{"formula": "perovskite-phase SrZrO3 with 1 aluminum substituted for zirconium and 1 hydrogen interstitial for every 8 formula units", "case": "most favorable arrangement found, cell and ions relaxed, space group P1, referred to pseudo-cubic axes a ≤ b ≤ c", "xc": "PBEsol on r2SCAN+rVV10 geometries", "remark": "not checked against measurements", "average hydrogen Born charge along a [e]": 1.24, "average Born effective charge of H along the b axis [e]": 0.32, "mean hydrogen Born dynamical charge along c [e]": 0.29}